Calculated properties

bare Cu(111) versus methylated amorphous SiO2 (SiOCH model) with 2.8 Si-CH3 per nm² and 1.4 OH per nm², initial uptake of RuO4 after the inhibitor 1,2,4-triazole (100 Pa; a layer with a one-molecule gap in each cell wherever it stays), precursor partial pressure 10 Pa | transition-state theory on rev-vdW-DF2//r2SCAN+rVV10 (no better than guessing on published processes) (remark: this method missed its lab check on sticking probabilities; first steps on ideal surfaces, not a film's selectivity; one patch of a glass that a learned potential made; the slab may have a lower form; this approach missed its lab check on selectivity; uptake on Cu(111) may be too high; uptake on SiOCH may be too low) | base-10 logarithm of the uptake rate on Cu(111) relative to SiOCH at 150 °C 13.8 | base-10 logarithm of the uptake rate on Cu(111) relative to SiOCH at 250 °C 11.9 | base-10 logarithm of the uptake rate on Cu(111) relative to SiOCH at 350 °C 10.6